{"formula": "BaSbO3", "sg": "R-3", "xc": "MACE-MPA-0+D3(BJ) (machine-learned potential)", "formation energy per atom [eV per atom]": -2.3}
{"formula": "Ti2PtCuAl4", "sg": "Amm2", "xc": "DFT (r2SCAN)", "formation energy per atom [eV per atom]": -0.6}